Calculated properties

surface formed when 6.3 Cl atoms per nm² are added to clean Ge(100) with p(2×2) dimer buckling, recoil ejection of Cl from the surface, outermost Cl coordinated to 1 Ge of the surface, kicked straight out along the normal, lateral cell area 1.28 nm², 0 K | r2SCAN | Cl–Ge bond length to the surface before the recoil 2.16 Å | Bader charge on the kicked Cl atom before the kick -0.49 e